Computed values

DFT (r2SCAN) run on A-site-ordered perovskite BaLaCo2O6 [P4/mmm] finished: density = 7.03 g/cm³, energy above competing phases = 85 meV/atom, cohesive energy = 5.47 eV/atom, states at Fermi level = 0.38 per eV per atom
hybrid DFT (HSE06) run on CuMg14AlO16 [Pmmm] finished: volume = 9.3 Å³/atom